DFT results

Suzuki-type MgLi<sub>6</sub>Br<sub>8</sub> (311) surface (No. 225) by r2SCAN meta-GGA -> surface energy σ 0.27 J/m²
Rh<sub>2</sub>CdS<sub>4</sub> (311) surface (No. 227) by r2SCAN meta-GGA (remark: may be polar) -> surface energy σ 1.03 J/m²
(0001)-oriented Bi$_{6}$IrO$_{12}$ surface (R-3) by r2SCAN meta-GGA (remark: perhaps lowered by a distortion) -> surface energy σ 0.40 J/m²
Na5Au10Ga16 (P63/m), (0001) surface by r2SCAN meta-GGA -> surface energy σ 0.79 J/m²
Ti<sub>2</sub>Y<sub>2</sub>O<sub>7</sub> (12-1) surface (No. 14) by r2SCAN meta-GGA -> surface energy σ 0.99 J/m²
CuRh<sub>2</sub>Pr<sub>2</sub> (31-1) surface (No. 15) by r2SCAN meta-GGA -> surface energy σ 1.19 J/m²
BaPdGa (P213), (201) surface by r2SCAN meta-GGA -> surface energy σ 0.71 J/m²
CdCa<sub>3</sub>O<sub>4</sub> (100) surface (No. 59) by r2SCAN meta-GGA -> surface energy σ 0.68 J/m²
HgPm<sub>4</sub>S<sub>2</sub> (012) surface (No. 63) by r2SCAN+rVV10 -> surface energy σ 1.11 J/m²
BaBiO(BO3) (Pnma), (001) surface by r2SCAN meta-GGA -> surface energy σ 0.42 J/m²
1T-LiTiS2 (P-3m1), (10-13) surface by r2SCAN+rVV10 -> surface energy σ 0.74 J/m²
La2OS2 (P21/c), (001) surface by r2SCAN meta-GGA -> surface energy σ 0.78 J/m²
SnPb<sub>4</sub>S<sub>5</sub> (112) surface (No. 139) by r2SCAN meta-GGA -> surface energy σ 0.21 J/m²
BiLiSiO<sub>4</sub> (011) surface (No. 62) by r2SCAN meta-GGA -> surface energy σ 0.52 J/m²
Bi<sub>3</sub>Ba<sub>6</sub>O (111) surface (No. 36) by DFT (PBEsol) -> surface energy σ 0.36 J/m²
pseudocubic In<sub>2</sub>CdSe<sub>4</sub> (001) surface by r2SCAN+rVV10 -> surface energy σ 0.54 J/m²